First-principles data

compound & system & functional & remark & log10 of the uptake rate on W(110) over that on Si3N4 (150 °C) & log10 of the uptake rate on W(110) over that on Si3N4 (250 °C) & log10 of the uptake rate on W(110) over that on Si3N4 (350 °C) \\
\hline
bare W(110) versus amorphous Si3N4 with 4.3 NH2 and 4.3 NH per nm² & initial uptake of Mo(CO)6 after the inhibitor (dimethylamino)trimethylsilane (100 Pa; a full layer wherever it stays), at 10 Pa precursor & transition-state theory on optB88-vdW//r2SCAN+rVV10 (no better than guessing on published processes) & r2SCAN+rVV10 missed its lab check on sticking probabilities; first steps on ideal surfaces, not a film's selectivity; one patch of a glass that a learned potential made; the slab has a lower form; this approach missed its lab check on selectivity; uptake on W(110) is rough & 8.2 & 6.3 & 5.0 \\